DFT results

* bare Cu(111), reaction OctSH → C8H17S* + H* (by S-H scission; OctSH = 1-octanethiol), 1.48 nm² cell: r2SCAN+rVV10 Bader net atomic charge of the reacting S at the saddle point -0.27 e, Bader net atomic charge of the reacting H at the saddle point -0.03 e
* bare TiN(100), reaction [C6H13S]* + Ru(tmm)(CO)3 → [C6H13S]Ru(tmm)(CO)2* + CO (Ru(tmm)(CO)3 = tricarbonyl(trimethylenemethane)ruthenium) at a full inhibitor layer of hexanethiol (bound by HexSH → C6H13S* + ½ H2; 5.6 per nm²), less one molecule per cell,, 1.78 nm² cell: r2SCAN+rVV10 (remark: an unconfirmed saddle; other bonds change too) Bader net atomic charge of the reacting S at the saddle point -0.52 e, Bader net atomic charge of the reacting Ru at the saddle point 0.86 e, Bader net atomic charge of the reacting C at the saddle point 1.05 e